Calculations on the (001) surface of Al3Sc2 in Fdd2 with r2SCAN yield a surface energy of 1.56 J/m².

With r²SCAN+rVV10, we obtain for the (211) surface of chalcopyrite AlAgS2 in I-42d a surface energy of 0.81 J/m².

Calculations on the (101) surface of Ga2SrO4 in P2_1/m with r2SCAN yield a surface energy of 0.92 J/m².

With r2SCAN, we obtain for the (100) surface of Pd2BaLi4 in I4/mmm a surface energy of 0.05 J/m².

Calculations on the (11-20) surface of Mg2Ge3O8 in P63mc with r²SCAN+U yield a surface energy of 1.24 J/m².

With r2SCAN, we obtain for the (114) surface of MoLa2O6 in I4_1/acd a surface energy of 0.70 J/m².

Calculations on the (110) surface of Ni2Co3Y in Cmmm with r2SCAN yield a surface energy of 1.84 J/m².

With r²SCAN+rVV10, we obtain for the (20-1) surface of CuNb2Si2 in C2/m a surface energy of 1.94 J/m².

With r²SCAN+rVV10, we obtain for the (40-1) surface of Bi2SbSe4 in C2/m a surface energy of 0.16 J/m².

With r2SCAN, we obtain for the (11-20) surface of Rb2Sc4O7 in P-31m a surface energy of 0.92 J/m².

With r²SCAN+rVV10, we obtain for the (023) surface of YScSe3 in Cmcm a surface energy of 0.76 J/m².

Calculations on the (312) surface of Bi2SnPr4 in I-42d with r²SCAN+rVV10 yield a surface energy of 1.02 J/m².

Calculations on the (010) surface of Pd3Pr2Ge5 in Ibam with r2SCAN yield a surface energy of 1.12 J/m².

With r2SCAN, we obtain for the (100) surface of SrGa2Te4 in I-4 a surface energy of 0.36 J/m².

With r²SCAN+rVV10, we obtain for the (11-20) surface of Zn4CdSe4S in R3m a surface energy of 0.55 J/m².

Calculations on the (132) surface of In5ZnZr6 in Cmmm with r2SCAN yield a surface energy of 1.39 J/m².

With r2SCAN, we obtain for the (211) surface of Cu6MoO8 in Pm-3 a surface energy of 0.84 J/m².

With r2SCAN, we obtain for the (10-12) surface of Nb5Ge3C in P6_3/mcm a surface energy of 2.18 J/m².

Calculations on the (110) surface of LiPN2 in I-42d with r²SCAN+rVV10 yield a surface energy of 2.27 J/m².

Calculations on the (130) surface of Sc4AsS4 in I4/m with r2SCAN yield a surface energy of 0.67 J/m².

With r²SCAN+D4, we obtain for the (13-3) surface of Cu2SiSe3 in Cc (remark: may be polar) a surface energy of 0.50 J/m².

Calculations on the (021) surface of Tl5HgTe2 in Pbam with r2SCAN yield a surface energy of 0.23 J/m².

Calculations on the (100) surface of Zn2Pt3Li4 in Cccm with r²SCAN+rVV10 yield a surface energy of 1.06 J/m².

With r2SCAN, we obtain for the (0001) surface of Y2N in R-3m a surface energy of 0.95 J/m².